DFT results

Within r2SCAN meta-GGA, bromine trapped by the aluminum vacancy in OsAl in Pm-3m, No. 221 (Br next to 8 Os and 6 Al) is found to have an energy quantum of the softest of the three localised bromine vibrations with the host held fixed of 15 meV, an intermediate ħω of the three localized Br modes in a rigid host lattice of 15 meV and a ħω_max of the three Br modes (fixed host) of 15 meV.